[r²SCAN+rVV10] pristine Ta(110), surface Ta atom (bonded to 10 Ta, and to Cl of the adsorbate; 0.1 Å above the adsorbate-free surface's top heavy atom; one of 6 alike) beside reacted SiCl4 (split into ClSi (on Ta) and 3 × Cl (on Ta)), coverage 0.81 per nm² (remark: other products may be lower): shortest Ta–Ta bond length = 2.74 Å, d_max(Ta–Ta) = 3.44 Å, tantalum–chlorine bond distance to the adsorbate = 2.54 Å